{"formula": "CsK3Mg2Pb2", "sg": "Pm", "xc": "HSE06", "computed electronic gap between occupied and empty levels [eV]": 0.193}